Computed values

- orthorhombic ordered AlP0.875As0.125 (Fmm2): DFT-r2SCAN volume 20.8 Å³ per atom
- monoclinic Mn3IrRhSe8 (manganese iridium rhodium selenide) (Cm), under an applied pressure of 1 GPa: DFT-PBEsol (remark: not the ground state) lattice constant a 12.23 Å, lattice constant b 7.174 Å, lattice constant c 6.121 Å, density 7.044 g/cm³, mean distance to the nearest neighbour 2.464 Å, shortest distance from Ir to its first shell of neighbours 2.471 Å
- cubic Sc4C3 (scandium carbide) (I-43d), under biaxial strain of +1.5% in the (001) plane: DFT-HSE06 calculated smallest direct gap 1.063 eV, energy relative to the unstrained cell 4.244 meV/atom, mean in-plane stress, positive in tension 3.246 GPa
- cubic Hf2Co6B (hafnium cobalt boride) (Fm-3m): PET-OMat-S (machine-learned potential) energy of formation -0.44 eV per atom
- orthorhombic MnFe3PtNi intermetallic (Pmm2): DFT-r2SCAN (remark: doubtful) energy of formation -0.11 eV per atom
- Ag2HfWO6 (Fm-3m): DFT-HSE06 (remark: doubtful: two programs disagree under PBEsol) mean distance to the nearest neighbour 2.107 Å, mean distance from the W site to its 6 nearest neighbours 1.912 Å
- tetragonal Mg3LiAg2 intermetallic (P4/mmm): SCAN density of states within about 0.2 eV of the Fermi level 0.299 states/eV per atom
- orthorhombic TaPt6Pb intermetallic (Cmmm), Cmmm-type ordering: BEEF-vdW (remark: doubtful: it includes the strain energy of another functional's geometry) energy relative to the P4/mmm order 54.37 meV/atom
- tetragonal AuCuIn2O2Se2 (P-4m2): MACE-MPA-0 (machine-learned potential) (remark: without LO-TO splitting) top optical phonon 473 cm⁻¹
- rhombohedral Ca4Se3 (calcium selenide) (R-3m): r2SCAN+D3(BJ) energy of formation -1.97 eV per atom
- orthorhombic Ge2C3 (Imma): GFN1-xTB (tight binding) density of states within about 0.2 eV of the Fermi level 0.220 states/eV per atom
- tetragonal CdMnSi (cadmium manganese silicide) (P4/nmm): DFT (LDA) density of states within about 0.4 eV of the Fermi level 0.548 states/eV per atom, largest spin moment on one atom 1.838 μB